First-principles data

an extra Ba atom in fluorosilicate glass (SiOF) with 7% F, charge +2, Fermi level at mid-gap, mean over cells' lowest sites; r2SCAN+rVV10 on r2SCAN geometries (remark: not checked against measurements; the glass is a bond-switching model); formation energy in the Ba-rich limit (bulk Ba reference) -3.15 eV; insertion energy relative to an isolated Ba atom -5.35 eV
monoclinic P21/c HfO₂ co-doped with Al (3.12%) and V (3.12%) on the cation sublattice, stress-free, Hf₃₀AlVO₆₄ SQS supercell, one configuration; r2SCAN (remark: not checked against measurements); shortest pseudocubic lattice parameter 5.101 Å; median of the three pseudocubic lattice parameters 5.132 Å; longest pseudocubic lattice parameter 5.314 Å